DFT results

## diamond cubic silicon (space group #227), Hf at an interstitial site, charge +1, spin 3/2, about Td symmetry, nucleus: Si with 4 Si at 2.35 to 2.36 Å, 5.96 Å from the atom with the most spin, mean of 12 alike
r2SCAN on HSE06 geometries results
Voronoi spin population of the atom: 0.009 electrons

## 4H-SiC (space group P63mc), Cl on C's site, 4H polytype, charge 0, spin 1/2, on the hexagonal site of C, about Cs symmetry, nucleus: Si with 4 C at 1.89 to 1.90 Å and 1 Si at 2.64 Å, 2.64 Å from the atom with the most spin
r2SCAN on HSE06 geometries results
Voronoi spin population of the atom: 0.054 electrons